RPBE ΔSCF on r2SCAN+rVV10 geometries run on bare Rh(111), surface Rh atom (bonded to 9 Rh, and to Ru of the adsorbate; level with the adsorbate-free surface's top heavy atom; one of 3 alike) beside intact adsorbed RuCp2, coverage 1.01 per nm² (remark: its lab check passed, but had no case like this; partly dissociated, with a bond stretched by over 18%; at best metastable, as a reacted form is lower) finished: core-level Rh 3d5/2 binding energy (from the Fermi level, calibrated to one measured line) = 307.04 eV, core-level Rh 3d5/2 binding-energy shift (relative to the substrate's own line) = -0.18 eV